Within HSE06, Rb2HgF4 (I4/mmm) is found to have a theoretical least direct gap of 5.21 eV, a density of 5.04 g/cm³ and an energy above competing phases of 6 meV/atom.

Within HSE06, strontium nitride hydride (Sr₂NH) (R3̄m, #166) is found to have a theoretical least direct gap of 2.72 eV.